DFT results

At the r²SCAN level, BaSrNb2O6 [Fm-3m] (remark: doubtful: it includes the strain energy of another functional's geometry) shows an energy of mixing from SrNbO3 and BaNbO3 in the Pm-3m structure of 4.476 meV/atom.

At the GGA-PBEsol level, the (10-10) surface of Hf2TiC3 [P-3m1] (11.1 Å film) shows a mean distance to the nearest neighbour of 2.147 Å, a distance between the film's outermost nuclei of 9.875 Å and a shortest distance between two atoms of 2.030 Å.